| crystal | theory | remark | result |
|---|---|---|---|
| isolated Ta adatom at the A step of stepped Os(0001) (square microfacet) | transition-state theory on PBEsol with r2SCAN+rVV10's prefactor | the same calculation in r2SCAN+rVV10 missed its lab check on barriers | adatom jump rate per path on the terrace at 25 °C 210 s⁻¹; adatom jump rate per path on the terrace at 100 °C 22000 s⁻¹; adatom jump rate per path on the terrace at 250 °C 4.4e+06 s⁻¹; adatom jump rate per path on the terrace at 400 °C 8.2e+07 s⁻¹ |
| isolated Au adatom at the A step of stepped Ru(0001) (square microfacet) | transition-state theory on RPBE with PBEsol's prefactor | the same calculation in r2SCAN+rVV10 missed its lab check on barriers; only a scale, as the barrier is under 3 kT | adatom jump rate per path on the terrace at 100 °C 5e+10 s⁻¹; adatom jump rate per path on the terrace at 250 °C 1.2e+11 s⁻¹; adatom jump rate per path on the terrace at 400 °C 1.9e+11 s⁻¹ |
| single Zn adatom at a densely packed step edge of Ni(100) | transition-state theory on r2SCAN+rVV10 with RPBE's prefactor | this method missed its lab check on barriers | adatom jump rate per path on the terrace at 25 °C 13000 s⁻¹; adatom jump rate per path on the terrace at 100 °C 660000 s⁻¹; adatom jump rate per path on the terrace at 250 °C 5.6e+07 s⁻¹; adatom jump rate per path on the terrace at 400 °C 6.6e+08 s⁻¹ |
| single Cu adatom at a densely packed step edge of Nb(110) | transition-state theory on PBEsol | the same calculation in r2SCAN+rVV10 missed its lab check on barriers | adatom jump rate per path on the terrace at 25 °C 1.2e+07 s⁻¹; adatom jump rate per path on the terrace at 100 °C 1.2e+08 s⁻¹; adatom jump rate per path on the terrace at 250 °C 1.7e+09 s⁻¹; adatom jump rate per path on the terrace at 400 °C 7.5e+09 s⁻¹ |
| single Pt atom adsorbed at the B step edge (triangular microfacet) of Hf(0001) | transition-state theory on r2SCAN+rVV10 with PBEsol's prefactor | this method missed its lab check on barriers; the slab's magnetism may be an artefact | adatom jump rate per path on the terrace at 25 °C 1.9e+07 s⁻¹; adatom jump rate per path on the terrace at 100 °C 2e+08 s⁻¹; adatom jump rate per path on the terrace at 250 °C 2.8e+09 s⁻¹; adatom jump rate per path on the terrace at 400 °C 1.2e+10 s⁻¹ |
| isolated Cu adatom at the A step of stepped Zr(0001) (square microfacet) | transition-state theory on RPBE with PBEsol's prefactor | the same calculation in r2SCAN+rVV10 missed its lab check on barriers; the program warned about an electronic state; the slab's magnetism may be an artefact | adatom jump rate per path on the terrace at 25 °C 4.2e+10 s⁻¹; adatom jump rate per path on the terrace at 100 °C 9e+10 s⁻¹ |
| single Zr adatom at a densely packed step edge of V(110) | transition-state theory on RPBE with PBEsol's prefactor | the same calculation in r2SCAN+rVV10 missed its lab check on barriers; only a scale, as the barrier is under 3 kT | adatom jump rate per path on the terrace at 250 °C 1.5e+11 s⁻¹; adatom jump rate per path on the terrace at 400 °C 2.7e+11 s⁻¹ |
| isolated Co adatom at the A step of stepped Au(111) (square microfacet) | transition-state theory on PBEsol with r2SCAN+rVV10's prefactor | the same calculation in r2SCAN+rVV10 missed its lab check on barriers; only a scale, as the barrier is under 3 kT | adatom jump rate per path on the terrace at 250 °C 1.5e+11 s⁻¹; adatom jump rate per path on the terrace at 400 °C 2.5e+11 s⁻¹ |
| isolated Ag adatom at the A step of stepped Pt(111) (square microfacet) | transition-state theory on r2SCAN+rVV10 with PBEsol's prefactor | this method missed its lab check on barriers; the slab's magnetism may be an artefact | adatom jump rate per path on the terrace at 25 °C 1.1e+10 s⁻¹; adatom jump rate per path on the terrace at 100 °C 3e+10 s⁻¹ |
| isolated Ag adatom at the A step of stepped Ir(111) (square microfacet) | transition-state theory on r2SCAN+rVV10 | this method missed its lab check on barriers; only a scale, as the barrier is under 3 kT | adatom jump rate per path on the terrace at 250 °C 1e+11 s⁻¹; adatom jump rate per path on the terrace at 400 °C 1.8e+11 s⁻¹ |